ωB97X-D3(BJ) gives gaseous ZrH(iPr)3⁺ (doublet, rearranged, cation of: hydridotriisopropylzirconium) a shortest Zr–H interatomic distance of 1.847 angstrom and a shortest Zr–C interatomic distance of 2.168 angstrom.